Calculated properties

1. Ni5Al3 [No. 65], O at a vacancy of Ni near Ni on Al's site, replacing one 4j Al atom, with the a axis shorter than b: r2SCAN (remark: probably only metastable against splitting into two defects) distance from the O defect atom to the nearest Ni site of the perfect lattice 1.18 Å